LAK with a full core hole on r2SCAN geometries run on In-Ga-O in the amorphous phase (In:Ga at. ratio 1:1), O atom (of a hydroxyl; neighbours In at 2.13 Å (which has 6 O), In at 2.13 Å (5 O); H at 0.982 Å; 0.98 Å from the defect) at interstitial H (charge +1; as a hydroxyl; nearest metals Ga at 2.4 Å, In at 2.7 Å, In at 2.8 Å, Ga at 3.1 Å and Ga at 3.3 Å) (remark: such values missed their lab check; a learned potential made the glass) finished: shift of the onset of the O K-edge absorption (relative to the same atom without the defect) = 1.94 eV, shift of the centroid of the O K-edge absorption (relative to the same atom without the defect) = 0.79 eV
r2SCAN with half a core hole run on In-Ga-O in the amorphous phase (In:Ga at. ratio 3:1), O atom (neighbours Ga at 1.82 Å (which has 4 O), In at 2.08 Å (5 O), In at 2.13 Å (5 O); 2.39 Å from the defect) at an O vacancy (charge +2; the missing O was bonded to 4 In; nearest metals In at 2.4 Å, In at 2.5 Å, In at 2.6 Å, In at 3.1 Å and In at 3.2 Å) (remark: such values missed their lab check; a learned potential made the glass; includes a lasting rearrangement of the glass) finished: shift of the onset of the O K-edge absorption (relative to the same atom without the defect) = -0.31 eV, shift of the centroid of the O K-edge absorption (relative to the same atom without the defect) = -0.36 eV
r2SCAN with half a core hole run on amorphous In2O3 (a-In2O3), O atom (neighbours In at 2.05 Å (which has 5 O), In at 2.09 Å (5 O), In at 2.17 Å (5 O); 2.78 Å from the defect) at an O vacancy (charge +2; the missing O was bonded to 4 In; nearest metals In at 2.1 Å, In at 2.2 Å, In at 2.9 Å, In at 3.0 Å and In at 3.9 Å) (remark: such values missed their lab check; a learned potential made the glass) finished: shift of the onset of the O K-edge absorption (relative to the same atom without the defect) = -0.15 eV, shift of the centroid of the O K-edge absorption (relative to the same atom without the defect) = -0.03 eV
r2SCAN with a full core hole run on amorphous In-Ga-Zn oxide (In:Ga:Zn = 5:1:3), O atom (of a hydroxyl; neighbours In at 2.16 Å (which has 6 O), In at 2.17 Å (6 O), In at 2.38 Å (5 O); H at 1.003 Å; 1.0 Å from the defect) at interstitial H (charge +1; as a hydroxyl; nearest metals Zn at 2.4 Å, In at 2.7 Å, In at 2.9 Å, In at 2.9 Å and In at 2.9 Å) (remark: such values missed their lab check; a learned potential made the glass; includes a lasting rearrangement of the glass) finished: shift of the onset of the O K-edge absorption (relative to the same atom without the defect) = 1.69 eV, shift of the centroid of the O K-edge absorption (relative to the same atom without the defect) = 1.23 eV
r2SCAN with a full core hole run on amorphous In-Ga-Zn-O (In:Ga:Zn = 5:1:6), O atom (neighbours Zn at 2.00 Å (which has 3 O), In at 2.09 Å (5 O), Zn at 2.17 Å (5 O), Zn at 2.19 Å (4 O); 2.9 Å from the defect) at an O vacancy (charge 0; the missing O was bonded to 2 In and 2 Zn; nearest metals In at 1.6 Å, Zn at 1.8 Å, Zn at 2.1 Å, In at 2.3 Å and Ga at 3.7 Å) (remark: such values missed their lab check; a learned potential made the glass) finished: shift of the onset of the O K-edge absorption (relative to the same atom without the defect) = -0.42 eV, shift of the centroid of the O K-edge absorption (relative to the same atom without the defect) = 0.10 eV
r2SCAN with a full core hole run on low-density non-crystalline InGaZnO4 (mass density 5.24 g/cm³), O atom (neighbours Ga at 1.85 Å (which has 4 O), Zn at 1.98 Å (4 O), Zn at 2.00 Å (4 O), Zn at 2.29 Å (4 O); 2.15 Å from the defect) at an O vacancy (charge +2; the missing O was bonded to 1 Ga and 2 Zn; nearest metals Zn at 1.9 Å, Zn at 2.0 Å, Ga at 2.2 Å, Zn at 3.3 Å and Ga at 3.5 Å) (remark: such values missed their lab check; a learned potential made the glass) finished: shift of the onset of the O K-edge absorption (relative to the same atom without the defect) = 0.22 eV, shift of the centroid of the O K-edge absorption (relative to the same atom without the defect) = 0.10 eV
r2SCAN with a full core hole run on amorphous In-Ga-Zn-O (In:Ga:Zn = 2:1:2), O atom (neighbours Ga at 1.78 Å (which has 4 O), Ga at 1.85 Å (4 O), In at 2.16 Å (6 O); 2.92 Å from the defect) at an O vacancy (charge +2; the missing O was bonded to 1 In and 2 Ga; nearest metals Ga at 2.6 Å, In at 2.7 Å, Ga at 2.8 Å, Zn at 3.3 Å and Ga at 3.3 Å) (remark: such values missed their lab check; a learned potential made the glass) finished: shift of the onset of the O K-edge absorption (relative to the same atom without the defect) = -0.45 eV, shift of the centroid of the O K-edge absorption (relative to the same atom without the defect) = -0.16 eV
r2SCAN with half a core hole run on amorphous In-Ga-Zn-O (In:Ga:Zn = 1:3:2), O atom (neighbours Ga at 1.82 Å (which has 4 O), Ga at 1.83 Å (4 O), Zn at 2.06 Å (4 O); 3.9 Å from the defect) at an O vacancy (charge 0; the missing O was bonded to 1 In, 1 Ga and 1 Zn; nearest metals Zn at 1.7 Å, In at 2.0 Å, Ga at 2.6 Å, Zn at 3.2 Å and Ga at 3.6 Å) (remark: such values missed their lab check; a learned potential made the glass) finished: shift of the onset of the O K-edge absorption (relative to the same atom without the defect) = -0.14 eV, shift of the centroid of the O K-edge absorption (relative to the same atom without the defect) = 0.18 eV
r2SCAN with half a core hole run on amorphous Ga2O3, O atom (of a hydroxyl; neighbours Ga at 1.88 Å (which has 4 O), Ga at 2.08 Å (5 O); H at 0.977 Å; 0.98 Å from the defect) at interstitial H (charge +1; as a hydroxyl; nearest metals Ga at 2.4 Å, Ga at 2.5 Å, Ga at 2.5 Å, Ga at 2.7 Å and Ga at 2.8 Å) (remark: such values missed their lab check; a learned potential made the glass) finished: shift of the onset of the O K-edge absorption (relative to the same atom without the defect) = 1.41 eV, shift of the centroid of the O K-edge absorption (relative to the same atom without the defect) = 1.66 eV
LAK with a full core hole on r2SCAN geometries run on In-Zn-O in the amorphous phase (In:Zn at. ratio 1:3), O atom (neighbours Zn at 1.95 Å (which has 4 O), Zn at 2.01 Å (4 O), Zn at 2.01 Å (3 O), In at 2.08 Å (5 O); 2.77 Å from the defect) at an O vacancy (charge 0; the missing O was bonded to 1 In and 3 Zn; nearest metals Zn at 1.6 Å, Zn at 1.8 Å, In at 1.9 Å, Zn at 3.1 Å and Zn at 3.2 Å) (remark: such values missed their lab check; a learned potential made the glass; it may ionize in a larger cell) finished: shift of the onset of the O K-edge absorption (relative to the same atom without the defect) = -0.07 eV, shift of the centroid of the O K-edge absorption (relative to the same atom without the defect) = 0.03 eV
r2SCAN with half a core hole run on In-Zn-O in the amorphous phase (In:Zn at. ratio 1:1), O atom (of a hydroxyl; neighbours Zn at 1.97 Å (which has 4 O), Zn at 2.06 Å (4 O), Zn at 2.46 Å (5 O); H at 1.024 Å; 1.02 Å from the defect) at interstitial H (charge +1; as a hydroxyl; nearest metals Zn at 2.2 Å, Zn at 2.3 Å, In at 2.4 Å, Zn at 2.8 Å and In at 2.9 Å) (remark: such values missed their lab check; a learned potential made the glass) finished: shift of the onset of the O K-edge absorption (relative to the same atom without the defect) = 1.37 eV, shift of the centroid of the O K-edge absorption (relative to the same atom without the defect) = 1.42 eV
LAK with a full core hole on r2SCAN geometries run on amorphous In-Ga-Zn oxide (In:Ga:Zn = 10:1:1), O atom (of a hydroxyl; neighbours In at 2.18 Å (which has 5 O), In at 2.19 Å (5 O); H at 0.982 Å; 0.98 Å from the defect) at interstitial H (charge +1; as a hydroxyl; nearest metals In at 2.6 Å, In at 2.6 Å, In at 3.0 Å, In at 3.1 Å and In at 3.2 Å) (remark: such values missed their lab check; a learned potential made the glass; includes a lasting rearrangement of the glass) finished: shift of the onset of the O K-edge absorption (relative to the same atom without the defect) = 2.09 eV, shift of the centroid of the O K-edge absorption (relative to the same atom without the defect) = 1.21 eV
r2SCAN with a full core hole run on amorphous In-Ga-Zn oxide (In:Ga:Zn = 2:1:1), O atom (of a hydroxyl; neighbours In at 2.20 Å (which has 5 O), In at 2.27 Å (6 O), In at 2.42 Å (6 O); H at 0.970 Å; 0.97 Å from the defect) at interstitial H (charge +1; as a hydroxyl; nearest metals In at 2.6 Å, In at 2.7 Å, In at 2.7 Å, Zn at 2.8 Å and Ga at 3.2 Å) (remark: such values missed their lab check; a learned potential made the glass) finished: shift of the onset of the O K-edge absorption (relative to the same atom without the defect) = 2.18 eV, shift of the centroid of the O K-edge absorption (relative to the same atom without the defect) = 0.80 eV
LAK with a full core hole on r2SCAN geometries run on amorphous In-Ga-Zn-O (In:Ga:Zn = 3:1:2), O atom (of a hydroxyl; neighbours In at 2.20 Å (which has 6 O), In at 2.23 Å (6 O), In at 2.27 Å (5 O); H at 0.999 Å; 1.0 Å from the defect) at interstitial H (charge +1; as a hydroxyl; nearest metals In at 2.6 Å, In at 2.6 Å, In at 2.7 Å, Ga at 2.8 Å and Ga at 2.9 Å) (remark: such values missed their lab check; a learned potential made the glass) finished: shift of the onset of the O K-edge absorption (relative to the same atom without the defect) = 2.61 eV, shift of the centroid of the O K-edge absorption (relative to the same atom without the defect) = 1.12 eV
LAK with a full core hole on r2SCAN geometries run on amorphous In-Ga-Zn-O (In:Ga:Zn = 1:1:4), O atom (of a hydroxyl; neighbours Ga at 1.94 Å (which has 5 O), Zn at 2.03 Å (4 O); H at 0.968 Å; 0.97 Å from the defect) at interstitial H (charge +1; as a hydroxyl; nearest metals Ga at 2.5 Å, Zn at 2.5 Å, Zn at 2.6 Å, Zn at 2.7 Å and In at 2.8 Å) (remark: such values missed their lab check; a learned potential made the glass) finished: shift of the onset of the O K-edge absorption (relative to the same atom without the defect) = 1.25 eV, shift of the centroid of the O K-edge absorption (relative to the same atom without the defect) = 0.75 eV
r2SCAN with a full core hole run on amorphous In-Ga-Zn oxide (In:Ga:Zn = 4:1:1), O atom (neighbours In at 2.14 Å (which has 5 O), In at 2.18 Å (5 O), In at 2.22 Å (4 O), In at 2.23 Å (5 O); 2.48 Å from the defect) at an O vacancy (charge 0; the missing O was bonded to 3 In; nearest metals In at 1.5 Å, In at 1.9 Å, In at 2.9 Å, In at 3.5 Å and In at 3.7 Å) (remark: such values missed their lab check; a learned potential made the glass; the structure isn't a minimum in HSE06) finished: shift of the onset of the O K-edge absorption (relative to the same atom without the defect) = -0.39 eV, shift of the centroid of the O K-edge absorption (relative to the same atom without the defect) = -0.23 eV
r2SCAN with a full core hole run on amorphous In-Ga-Zn oxide (In:Ga:Zn = 1:3:6), O atom (neighbours Ga at 1.83 Å (which has 3 O), Zn at 2.04 Å (4 O), Zn at 2.12 Å (4 O), Zn at 2.21 Å (3 O); 2.49 Å from the defect) at an O vacancy (charge 0; the missing O was bonded to 1 Ga and 3 Zn; nearest metals Zn at 1.4 Å, Zn at 1.6 Å, Zn at 2.0 Å, Ga at 2.5 Å and Zn at 2.9 Å) (remark: such values missed their lab check; a learned potential made the glass) finished: shift of the onset of the O K-edge absorption (relative to the same atom without the defect) = -0.82 eV, shift of the centroid of the O K-edge absorption (relative to the same atom without the defect) = -0.22 eV
r2SCAN with half a core hole run on amorphous In-Ga-Zn-O (In:Ga:Zn = 2:2:1), O atom (of a hydroxyl; neighbours Ga at 1.89 Å (which has 4 O), Zn at 2.15 Å (5 O); H at 0.967 Å; 0.97 Å from the defect) at interstitial H (charge +1; as a hydroxyl; nearest metals Ga at 2.3 Å, Zn at 2.6 Å, Ga at 2.9 Å, In at 3.1 Å and Ga at 3.2 Å) (remark: such values missed their lab check; a learned potential made the glass; includes a lasting rearrangement of the glass) finished: shift of the onset of the O K-edge absorption (relative to the same atom without the defect) = 1.47 eV, shift of the centroid of the O K-edge absorption (relative to the same atom without the defect) = 1.04 eV